We ran PET-OMat-S (machine-learned potential) on ordered AlP₀.₇₅As₀.₂₅ (space group Cm, no. 8) and found that its GH is 44.89 GPa, its Young's modulus (Voigt–Reuss–Hill average) is 113.2 GPa, its Poisson's ratio νH in the Hill approximation is 0.261, its estimated Vickers hardness (empirical correlation) is 6.779 GPa, its longitudinal sound velocity vl (polycrystalline) is 7.218 km/s and its shear sound speed (polycrystalline) is 4.106 km/s.
We ran PET-OMat-S+D3(BJ) (machine-learned potential) on ordered In₀.₂₅Ga₀.₇₅Se (space group P3m1, no. 156) and found that its GH is 18.31 GPa, its Young's modulus (Voigt–Reuss–Hill average) is 45.91 GPa, its elastic stiffness coefficient c11 is 83.23 GPa, its elastic stiffness coefficient c12 is 25.64 GPa, its elastic stiffness coefficient c13 is 11.89 GPa and its elastic stiffness coefficient c33 is 38.84 GPa.
When Ga1 In2 P3 (space group I4̄m2, no. 119) is calculated with MACE-MPA-0 (machine-learned potential), the GH is 32.96 GPa, the Young's modulus (Voigt–Reuss–Hill average) is 85.69 GPa, the elastic stiffness coefficient c11 is 119.8 GPa, the elastic stiffness coefficient c12 is 33.63 GPa, the elastic stiffness coefficient c13 is 57.45 GPa and the elastic stiffness coefficient c33 is 106.4 GPa.
We ran CHGNet 0.3.0 (machine-learned potential) on Al1 N3 Sc2 (space group Immm, no. 71) and found that its GH is 78.82 GPa, its Young's modulus (Voigt–Reuss–Hill average) is 204.3 GPa, its Poisson's ratio νH in the Hill approximation is 0.296, its longitudinal sound velocity vl (polycrystalline) is 8.064 km/s, its shear sound speed (polycrystalline) is 4.339 km/s and its Debye temperature (elastic) is 658.5 K.
When Al1 Mg2 Sr1 (space group P4/mmm, no. 123) is calculated with PET-MAD-S 1.6 (machine-learned potential), the GH is 19.54 GPa, the Young's modulus (Voigt–Reuss–Hill average) is 48.66 GPa, the elastic stiffness coefficient c11 is 40.34 GPa, the elastic stiffness coefficient c12 is 21.97 GPa, the elastic stiffness coefficient c13 is 27.57 GPa and the elastic stiffness coefficient c33 is 61.21 GPa.
We ran PET-OMat-S (machine-learned potential) on Co1 Pb5 Y1 (space group P4/mmm, no. 123) and found that its GH is 7.79 GPa, its Young's modulus (Voigt–Reuss–Hill average) is 22.21 GPa, its elastic stiffness coefficient c11 is 60.23 GPa, its elastic stiffness coefficient c12 is 54.44 GPa, its elastic stiffness coefficient c13 is 37.32 GPa and its elastic stiffness coefficient c33 is 67.95 GPa.
We ran LDA on As1 In3 P2 (space group P3m1, no. 156) and found that its GH is 31.78 GPa, its Young's modulus (Voigt–Reuss–Hill average) is 82.27 GPa, its elastic stiffness coefficient c11 is 115.7 GPa, its elastic stiffness coefficient c12 is 45.82 GPa, its elastic stiffness coefficient c13 is 38.26 GPa and its elastic stiffness coefficient c33 is 123.6 GPa.
We ran MACE-MPA-0 (machine-learned potential) on Ga2AlP3 (space group I-4m2) and found that its GH is 42.37 GPa, its Young's modulus (Voigt–Reuss–Hill average) is 109.1 GPa, its elastic stiffness coefficient c11 is 150.5 GPa, its elastic stiffness coefficient c12 is 39.01 GPa, its elastic stiffness coefficient c13 is 66.65 GPa and its elastic stiffness coefficient c33 is 123.7 GPa.
We ran GGA-PBE on Ca1 Nb2 O6 (space group Fm3̄m, no. 225) and found that its GH is 99.83 GPa, its Young's modulus (Voigt–Reuss–Hill average) is 254.7 GPa, its elastic stiffness coefficient c12 is 75.10 GPa, its elastic stiffness coefficient c44 is 68.45 GPa, its Poisson's ratio νH in the Hill approximation is 0.276 and its longitudinal sound velocity vl (polycrystalline) is 8.627 km/s.
We ran PET-OMat-S (machine-learned potential) on Al1 As5 Ga5 Sb1 (space group Pm, no. 6) and found that its GH is 35.83 GPa, its Young's modulus (Voigt–Reuss–Hill average) is 88.72 GPa, its Poisson's ratio νH in the Hill approximation is 0.238, its estimated Vickers hardness (empirical correlation) is 5.410 GPa, its longitudinal sound velocity vl (polycrystalline) is 4.633 km/s and its shear sound speed (polycrystalline) is 2.716 km/s.
We ran PET-OMat-S (machine-learned potential) on Mo1 N6 W5 (space group P6̄m2, no. 187) and found that its GH is 134.4 GPa, its Young's modulus (Voigt–Reuss–Hill average) is 358.9 GPa, its elastic stiffness coefficient c11 is 609.3 GPa, its elastic stiffness coefficient c12 is 220.3 GPa, its elastic stiffness coefficient c13 is 258.7 GPa and its elastic stiffness coefficient c33 is 563.6 GPa.
When Al2 Ga1 O6 Sc1 (space group Imm2, no. 44) is calculated with SevenNet-l3i5 (machine-learned potential) (remark: doubtful: the cell is unstable against strain in DFT), the GH is 59.60 GPa, the Young's modulus (Voigt–Reuss–Hill average) is 162.1 GPa, the Poisson's ratio νH in the Hill approximation is 0.360, the longitudinal sound velocity vl (polycrystalline) is 7.712 km/s, the shear sound speed (polycrystalline) is 3.610 km/s and the Debye temperature (elastic) is 569.1 K.